First-principles data

1. gas-phase ion-pair formation e⁻ + GeMe3(OCH2CF3) → GeMe2(OCH2CF3)⁺ + CH3⁻ + e⁻: r²SCAN-D4//ωB97X-D3(BJ) (remark: not checked against measurements) thermochemical threshold at 0 K 9.75 eV